## CH4 adsorbed on Si(111), with one Cl on each top Si atom, coverage 0.87 per nm², intact
r2SCAN+rVV10 results
remark: not checked against measurements
adsorption energy (negative if bound): -0.10 eV

## imidazole adsorbed on α-cristobalite SiO2(101) with 4.9 single silanols per nm², coverage 0.61 per nm², intact
ωB97M-V//r2SCAN+rVV10 results
remark: the same calculation in r2SCAN+rVV10 missed its lab check
adsorption energy (negative if bound): -1.03 eV